r2SCAN+U predicts that a (010)-oriented LaMnThOsO7 surface (#44) (remark: perhaps lowered by a distortion) has a surface energy of 1.1 J/m².
DFT-r2SCAN predicts that the (310) surface of CsBiBr2 (P4/mmm) has a surface energy of 0.1 J/m².
DFT-PBEsol gives a (01-12)-oriented Ca9Nb7O24 surface (#148) a surface energy of 1.2 J/m².
DFT-PBEsol predicts that a (1-21)-oriented Mg3MoN4 surface (#2) has a surface energy of 1.1 J/m².